Calculated properties

tetragonal CsRbAu2I6 (I-4m2, #119), element: Rb by PBEsol, harmonic => one-dimensional root mean square displacement of rubidium atoms at 298 K (PBEsol) 0.393 Å